Within r2SCAN+rVV10//rev-vdW-DF2, the surface reaction RhCl3* ⟶ RhCl2* + Cl* over Si-terminated MnP-type RhSi (011) (b < a < c) bearing 12.6 Si per nm² of precoverage (1.58 nm² cell) (remark: the same calculation in rev-vdW-DF2 missed its lab check on clean surfaces' barriers; the surface itself rearranges; the layer rearranges into a higher form than its reference, and a lower one may exist; the search may have missed a lower arrangement of the layer; only an estimate, as no saddle converged) is found to have an apparent activation barrier, referenced to the gas-phase reactant of -5.92 eV.
Within r2SCAN+rVV10, the reaction Si-O + H2S → Si-SH + H-O of one molecule with one Si-O bond in organosilicate glass (SiCOH) with one methyl group to three Si (modelled as Si30C10O55H30) (at one 1.63 Å bond picked for a low product, with the attacked Si bonded to 3 O and 1 C, and the leaving O to 2 Si at an angle of 151° to the bond, with the molecule beside it, before it reacts) (remark: the glass is a bond-switching model) is found to have a q_Bader(attacked Si) of 3.14 e, a Bader effective charge of the departing O atom of -1.65 e, a net Bader charge on the reacting molecule's S of 0.05 e and a Bader charge q(H) of the transferred atom of 0.01 e.
Be_Ge in tetragonal GeO2 was studied in r2SCAN, where its shortest Be–O separation, defect charge 0 equals 1.62 Å, its off-center displacement of Be (charge state 0) equals 0.44 Å, its shortest Be–O separation, defect charge -1 equals 1.83 Å, its off-center displacement of Be (charge state -1) equals 0.02 Å, its shortest Be–O separation, defect charge -2 equals 1.83 Å and its off-center displacement of Be (charge state -2) equals 0.03 Å.
Within ωB97X-D3(BJ), the gas-phase ligand exchange Ti(N(CH3)2)2Cl2 + SiH2Cl2 → Ti(N(CH3)2)Cl3 + SiH2ClN(CH3)2 is found to have a change in entropy from reactants to products at 298 K and 1 bar of 2.9 J/(mol K) and a ΣZPE(products) − ΣZPE(reactants) of 2.1 kJ/mol.